First-principles data

GGA-PBEsol predicts that Y6TeO12 (R-3, no. 148) has a lattice parameter a of 9.733 Å, a cell parameter along the c axis of 9.292 Å, a mass density of 5.574 g/cm^3 and an average nearest-neighbor distance ⟨dNN⟩ of 2.098 Å.
r²SCAN predicts that W3Rh5 (Amm2) (at 3 GPa) has a lattice parameter a of 4.377 Å, a b of 5.448 Å, a cell parameter along the c axis of 9.535 Å, a mass density of 15.57 g/cm^3, an average nearest-neighbor distance ⟨dNN⟩ of 2.688 Å and a minimum first-shell distance around W of 2.683 Å.